Simulation summary

Q: What does r²SCAN on HSE06 geometries give for B on N's site next to Si on B's site in h-BN [P63/mmc] (at the measured lattice, charge 0, spin 1/2, about Cs symmetry, nucleus: N with 3 B at 1.43 to 1.46 Å, 2.54 Å from the atom with the most spin, mean of 2 alike) (remark: in a test radical the isotropic part was over 25% off the all-electron value)?
A: The a_iso(¹⁴N) is 2.97 MHz and the dipolar hyperfine coupling T of ¹⁴N (A∥ = A_iso + 2T) is 1.52 MHz.

Q: What does r²SCAN on HSE06 geometries give for Re on Ga's site in wurtzite GaN [P63mc] (charge +2, spin 1, about C3v symmetry, nucleus: N with 1 Re at 1.92 Å and 3 Ga at 2.02 to 2.04 Å, 1.92 Å from the atom with the most spin, mean of 3 alike) (remark: in a test radical the isotropic part was over 25% off the all-electron value)?
A: The a_iso(¹⁴N) is 1.05 MHz and the dipolar hyperfine coupling T of ¹⁴N (A∥ = A_iso + 2T) is -1.25 MHz.